Computed values

r2SCAN+D4 gives orthorhombic Mg$_3$SSe$_2$ (0 0 1) [Immm] (11.4 Å thick layer) an electron affinity of 3.4 eV.
LDA gives a sheet of Sb4STe5 [Cm] (2 layers) (remark: doubtful) an electron affinity of 4.4 eV.